Calculated properties

Task: estimate the Boltzmann transport at a constant relaxation time (r2SCAN's bands fitted to HSE06's, with spin-orbit coupling) result for PbSrBa₂Te₄ (space group Pmma, No. 51) (temperature: 600, bands: hse06, doping: 21).
Answer: thermopower at 600 K for hole doping of 10²¹ cm⁻³ within the constant scattering time approximation 133 μV/K, inertial (conductivity) effective mass at 10²¹ holes/cm³ and 600 K 1.05 m₀, Fermi surface complexity factor at a hole concentration of 10²¹ cm⁻³ and 600 K 3.8, (S²σ)_max for hole doping (CRTA, τ = 10 fs, T = 600 K) 50.5 μW/(cm K²), (S²σ)_max for hole doping along the highest-PF axis (CRTA, τ = 10 fs, T = 600 K) 105.2 μW/(cm K²) and p-type power factor anisotropy at 600 K (best-axis peak over worst-axis value at the same doping) 6.0

Q: What does r2SCAN meta-GGA give for TaHfCN (space group P4/mmm, No. 123)?
A: The modulus of rigidity (G) is 197 GPa and the Young modulus is 486 GPa.

Task: estimate the r2SCAN meta-GGA result for SbBO₃ (space group R-3c, No. 167).
Answer: magnetic moment 0.00 μ_B/atom

Task: estimate the r2SCAN meta-GGA result for Ni₆FeMn (space group P4/mmm, No. 123).
Answer: modulus of rigidity (G) 106 GPa and Young modulus 269 GPa

Task: estimate the AMSET without the carriers' screening of phonons (r2SCAN's bands fitted to HSE06's, with spin-orbit coupling) result for NaMoO2 (space group P-1) (temperature: 900, bands: hse06, carriers: electrons, doping: 19).
Answer: AMSET-predicted Seebeck coefficient α at 900 K for 10¹⁹ cm⁻³ electron doping -602 μV/K, AMSET-calculated power factor (PF) at 900 K, maximised over electron concentration 11.9 μW/(cm K²), n-type PF_max at 900 K (AMSET, best axis) 29.6 μW/(cm K²), n-type power factor anisotropy at 900 K (AMSET, best-axis peak over worst-axis value at the same doping) 137.4 and peak dimensionless figure of merit for electron carriers at 900 K with an assumed phonon thermal conductivity κ_ph 0.86

Q: What does r2SCAN meta-GGA give for Nb₆SiSb (space group F4₁32, No. 210)?
A: The mean atomic volume is 17.5 Å³ per atom.

Q: What does r2SCAN meta-GGA give for Cu₂YCaO₄ (space group I4/mmm, No. 139)?
A: The mean atomic volume is 11.7 Å³ per atom.

Q: What does r2SCAN meta-GGA give for Nd₄Na₅Si₄O₁₆F (space group I-4, No. 82) (remark: 4f moments left out)?
A: The magnetic moment is 0.00 μ_B/atom.

Q: What does r2SCAN's bands fitted to HSE06's (without spin-orbit coupling) give for pyrite-type MgTe₂ (space group Pa-3, No. 205) (temperature: 600, bands: hse06, doping: 21)?
A: The E_g (HSE06) of the input bands (negative values indicate overlap) is 1.87 eV.

Task: estimate the HSE06 hybrid DFT result for Mg3CdPo4 (space group Pmn21).
Answer: calculated smallest valence-to-conduction band separation at the same k-point 1.47 eV

Q: What does DFT (PBEsol) give for AlWB MAB phase (111)?
A: The vacuum work function is 4.49 eV.

Q: What does HSE06 hybrid DFT give for Cr₂Ca₃O₈ (space group C2/c, No. 15) (remark: the magnetic order is undecided)?
A: The energy of the lowest non-ferromagnetic order relative to the ferromagnetic state is -1 meV per magnetic atom.

Q: What does r2SCAN meta-GGA give for Ca3CdO4 (space group I4/mmm)?
A: The B_0 is 123 GPa.

Q: What does r2SCAN meta-GGA give for BiSc₃Sb₂ (space group Immm, No. 71)?
A: The magnetic moment is 0.00 μ_B/atom.

Task: estimate the HSE06, with r2SCAN's spin-orbit correction result for InBa₃AsP₂ (space group Cmce, No. 64) (light: sun, lifetime: 1, gap: HSE06, bands: semilocal).
Answer: calculated absorber band gap in the cell 1.24 eV

Q: What does HSE06 hybrid DFT give for GaAgTl₄Te₄ (space group C2, No. 5)?
A: The calculated smallest valence-to-conduction band separation at the same k-point is 1.58 eV and the calculated E_g (with SOC) is 0.89 eV.